First-principles data

According to rev-vdW-DF2, a single Zn_Al defect 4.7 Å beneath the Al-terminated (001) surface of θ-CuAl2 (remark: this method missed its lab check on pure metals) has a substitutional formation energy E_form (Zn supplied by solid zinc, Al removed to solid aluminum) of 0.25 eV.
At the r²SCAN+rVV10 on rescaled rev-vdW-DF2 geometries level, Sb in place of one Si atom in the top plane of the Si-terminated TaSi2(10-12) surface (remark: the same calculation in rev-vdW-DF2 missed its lab check on pure metals) shows a substitution energy of Sb for Si (Sb referenced to gas-phase SbH3 minus 3/2 H2, Si to solid Si) of -1.97 eV and a seg. energy (ref. like site at depth 4.2 Å, negative favors this site) of -2.32 eV.
At the rev-vdW-DF2 level, Ge substituting for one Si atom at a depth of 0.5 Å in Si/Ti-terminated C54-TiSi2(131) (a < b < c setting) (remark: this method missed its lab check on pure metals; run without spin, though it may be magnetic) shows a substitutional formation energy E_form (Ge supplied by solid germanium, Si removed to solid silicon) of 0.03 eV and a seg. energy (ref. like site at depth 4.6 Å, negative favors this site) of -0.25 eV.
At the BEEF-vdW on rescaled rev-vdW-DF2 geometries level, a single Ni_Co defect in the first atomic layer of CoSi2(110) (Co/Si termination) (remark: the same calculation in rev-vdW-DF2 missed its lab check on pure metals) shows a substitution energy (Ni taken from ferromagnetic solid Ni, Co returned to ferromagnetic solid Co) of -0.18 eV and a seg. energy (ref. like site at depth 3.8 Å, negative favors this site) of -0.24 eV.
According to BEEF-vdW on rescaled rev-vdW-DF2 geometries, one iridium atom incorporated on the silicon sublattice of NiSi at 0.3 Å below the Ni/Si-terminated (111) face (b < a < c setting, Ir relaxes off-site) (remark: the same calculation in rev-vdW-DF2 missed its lab check on pure metals) has a substitutional formation energy E_form (Ir supplied by solid iridium, Si removed to solid silicon) of 1.02 eV and a seg. energy (ref. like site at depth 4.9 Å, negative favors this site) of -0.82 eV.
According to RPBE on rescaled rev-vdW-DF2 geometries, C in place of one Rh atom 2.2 Å below the Rh(111) surface (C relaxes off the site) (remark: the same calculation in rev-vdW-DF2 missed its lab check on pure metals) has a substitution energy E_subst with CH4 gas minus 2 H2 as the C source and solid Rh as the Rh sink of 3.09 eV and a seg. energy (ref. like site at depth 4.3 Å, negative favors this site) of -0.64 eV.
At the RPBE on rescaled rev-vdW-DF2 geometries level, Ge_W in the outermost atomic layer of W(110) (remark: the same calculation in rev-vdW-DF2 missed its lab check on pure metals) shows a substitutional formation energy E_form (Ge supplied by solid germanium, W removed to solid tungsten) of -1.04 eV and a seg. energy (ref. like site at depth 4.4 Å, negative favors this site) of -2.23 eV.
According to RPBE on rescaled rev-vdW-DF2 geometries, one chlorine atom incorporated on the nickel sublattice of NiAl at 2.1 Å below the Al/Ni-terminated (110) face (remark: the same calculation in rev-vdW-DF2 missed its lab check on pure metals) has a substitution energy with Cl referenced to HCl(g) − ½ H2(g) and Ni to ferromagnetic bulk Ni of 4.04 eV and a seg. energy (ref. like site at depth 4.2 Å, negative favors this site) of -0.54 eV.
At the rev-vdW-DF2 level, N substituting for one Cu atom at a depth of 4.1 Å in Cu(111) (nitrogen relaxes away from the ideal site) (remark: this method missed its lab check on pure metals) shows a substitution energy of N for Cu (N referenced to gas-phase NH3 minus 3/2 H2, Cu to solid Cu) of 3.45 eV.
According to PBEsol on r²SCAN geometries, In_Ti in a-TiN (unweighted average over sites) (remark: not checked against measurements; a learned potential made the glass) has a substitution energy relative to bulk In and bulk Ti of 4.36 eV.
According to r²SCAN+rVV10 on rescaled rev-vdW-DF2 geometries, Sb in place of one Pd atom in the top plane of the Pd(111) surface (remark: the same calculation in rev-vdW-DF2 missed its lab check on pure metals) has a substitution energy of Sb for Pd (Sb referenced to gas-phase SbH3 minus 3/2 H2, Pd to solid Pd) of -4.16 eV and a seg. energy (ref. like site at depth 4.5 Å, negative favors this site) of -0.66 eV.
At the RPBE on rescaled rev-vdW-DF2 geometries level, a substitutional Cu atom in the topmost atomic layer of the stepped Mo(321) surface (remark: the same calculation in rev-vdW-DF2 missed its lab check on pure metals; run without spin, though it may be magnetic) shows a substitutional formation energy E_form (Cu supplied by solid copper, Mo removed to solid molybdenum) of -0.27 eV and a seg. energy (ref. like site at depth 4.0 Å, negative favors this site) of -1.33 eV.
At the rev-vdW-DF2 level, Si_Ru in the outermost atomic layer of Ru(10-10) (remark: this method missed its lab check on pure metals) shows a substitutional formation energy E_form (Si supplied by solid silicon, Ru removed to solid ruthenium) of -1.96 eV and a seg. energy (ref. like site at depth 4.6 Å, negative favors this site) of -1.67 eV.
At the r²SCAN+rVV10 on rescaled rev-vdW-DF2 geometries level, N in place of one Ir atom in the top plane of the Ir(111) surface (N relaxes off the site) (remark: the same calculation in rev-vdW-DF2 missed its lab check on pure metals; metastable, as the impurity lies lower away from the site) shows a substitution energy of N for Ir (N referenced to gas-phase NH3 minus 3/2 H2, Ir to solid Ir) of 2.52 eV and a seg. energy (ref. like site at depth 4.4 Å, negative favors this site) of -2.19 eV.
At the BEEF-vdW on rescaled rev-vdW-DF2 geometries level, Hf in place of one Al atom 4.4 Å below the Al/Ir-terminated IrAl(110) surface (remark: the same calculation in rev-vdW-DF2 missed its lab check on pure metals) shows a substitutional formation energy E_form (Hf supplied by solid hafnium, Al removed to solid aluminum) of 0.32 eV.
At the BEEF-vdW on rescaled rev-vdW-DF2 geometries level, a single N_Al defect in the first atomic layer of RuAl(110) (Al/Ru termination) (nitrogen relaxes away from the ideal site) (remark: the same calculation in rev-vdW-DF2 missed its lab check on pure metals; metastable, as the impurity lies lower away from the site) shows a substitution energy of N for Al (N referenced to gas-phase NH3 minus 3/2 H2, Al to solid Al) of 3.26 eV and a seg. energy (ref. like site at depth 4.2 Å, negative favors this site) of -1.47 eV.